Computed values

Crystal & Case & Theory & Remark & Result \\
\hline
reaction Ru(cod)(CO)3* → Ru(cod)(CO)2* + CO* on Ru(0001) precovered with 7.5 CO per nm² & 1.59 nm² cell, cod: 1,5-cyclooctadiene & harmonic transition-state theory on r²SCAN+rVV10//rev-vdW-DF2 & the same calculation in rev-vdW-DF2 missed its lab check on clean surfaces' barriers; a ligand is bound by another atom than usual; may be too fast, as any rise to the separated fragments isn't counted & lg(k_fwd/s⁻¹) at 200 °C 11.9; lg(k_fwd/s⁻¹) at 300 °C 12.1; lg(k_fwd/s⁻¹) at 400 °C 12.2 \\
reaction AlCpCl* → AlCl* + (Cp)* on Al-terminated D023-ZrAl3(110) & - & harmonic transition-state theory on optB88-vdW//rev-vdW-DF2 & the same calculation in rev-vdW-DF2 missed its lab check on barriers & lg(k_fwd/s⁻¹) at 200 °C 9.1; lg(k_fwd/s⁻¹) at 300 °C 9.7; lg(k_fwd/s⁻¹) at 400 °C 10.1; log10 of the reverse reaction rate per site in s⁻¹ at unit coverages and 300 °C 11.3 \\
dissociation of adsorbed Al(CH3)3 into adsorbed Al(CH3)2 and adsorbed CH3 on Rh(211) bearing 1.7 acetylacetonate ligands per nm² & 1.78 nm² cell, acac: acetylacetonate & harmonic transition-state theory on RPBE//rev-vdW-DF2 & an adsorbed state may be short-lived; it may split as it lands; only an estimate, as no saddle converged; may be too fast, as any rise to the separated fragments isn't counted & lg(k_fwd/s⁻¹) at 200 °C 10.6; lg(k_fwd/s⁻¹) at 300 °C 11.1; lg(k_fwd/s⁻¹) at 400 °C 11.4 \\
reaction MoCp2* + H* → Mo(Cp)* + CpH* on Mo(111) & - & harmonic transition-state theory on RPBE//rev-vdW-DF2 & an adsorbate's ring lies on the surface, and has nearly left its metal; the saddle is only one stage's, and another may be higher; DFT didn't follow the whole path & base-10 logarithm of the per-site forward rate constant in s⁻¹ at 200 °C and unit coverages -2.1; base-10 logarithm of the per-site forward rate constant in s⁻¹ at 300 °C and unit coverages 0.5; base-10 logarithm of the per-site forward rate constant in s⁻¹ at 400 °C and unit coverages 2.4 \\
decomposition of surface-bound CH3CH2OH to surface-bound CH3CHOH and H on Ir(111) with 2.9 coadsorbed PF3 per nm² & A = 1.03 nm² & harmonic transition-state theory on r²SCAN+rVV10//rev-vdW-DF2 & the same calculation in rev-vdW-DF2 missed its lab check on clean surfaces' barriers & lg(k_fwd/s⁻¹) at 200 °C 7.0; lg(k_fwd/s⁻¹) at 300 °C 8.1; lg(k_fwd/s⁻¹) at 400 °C 8.8; log10 of the reverse reaction rate per site in s⁻¹ at unit coverages and 300 °C 5.0 \\
surface reaction SiF2CH3_ads → SiFCH3_ads + F_ads on tetragonal MoSi2(110) terminated by both Mo and Si atoms & - & harmonic transition-state theory on rev-vdW-DF2 & this method missed its lab check on barriers & lg(k_fwd/s⁻¹) at 200 °C 6.5; lg(k_fwd/s⁻¹) at 300 °C 7.6; lg(k_fwd/s⁻¹) at 400 °C 8.4; log10 of the reverse reaction rate per site in s⁻¹ at unit coverages and 300 °C 11.6 \\
splitting of surface-bound MoO2Br2 into adsorbed MoOBr2 and one oxygen adatom on the silicon-terminated (110) face of Mo3Si precovered with 7.4 chlorine atoms per square nanometer & A = 1.35 nm² & harmonic transition-state theory on optB88-vdW//rev-vdW-DF2 & the same calculation in rev-vdW-DF2 missed its lab check on clean surfaces' barriers; the layer rearranges into a higher form than its reference, and a lower one may exist; the saddle has no imaginary mode on a rigid slab; may be too fast, as any rise to the separated fragments isn't counted & lg(k_fwd/s⁻¹) at 200 °C 2.5; lg(k_fwd/s⁻¹) at 300 °C 4.1; lg(k_fwd/s⁻¹) at 400 °C 5.2 \\
surface reaction Al(CH3)3* + CuI* → Al(CH3)3I* + Cu* on an Al/Cu-terminated θ-CuAl2(101) slab & - & harmonic transition-state theory on r²SCAN+rVV10//rev-vdW-DF2 & the same calculation in rev-vdW-DF2 missed its lab check on barriers; the surface itself rearranges; no saddle was found on the path; further bonds break past the saddle & base-10 logarithm of the per-site forward rate constant in s⁻¹ at 200 °C and unit coverages 8.6; base-10 logarithm of the per-site forward rate constant in s⁻¹ at 300 °C and unit coverages 9.5; base-10 logarithm of the per-site forward rate constant in s⁻¹ at 400 °C and unit coverages 10.2; log10 of the reverse reaction rate per site in s⁻¹ at unit coverages and 300 °C 13.1 \\